* Zr3O, (11-20)-cut slab, ~11 Å thick, outermost Zr replaced by Hf: r²SCAN workfunction 3.5 eV
* In2AuNi (11-20) surface in P-3m1, slab thickness = 8.3 Å: AM05 workfunction 4.0 eV
* Al4InCo5 (1 1 0) surface in P4/mmm, slab thickness = 8.0 Å: BEEF-vdW workfunction 4.9 eV
* CuHf2Ge2 (0 1 0) surface in C2/m, slab thickness = 3.8 Å: GGA-PBEsol workfunction 4.4 eV